FeNi2Zn (Pmmm)
functional: optB88-vdW
average volume per atom: 12 Å³ per atom

Sn3Si2GeS12 (P1)
functional: SevenNet-0 (machine-learned potential)
average volume per atom: 26 Å³ per atom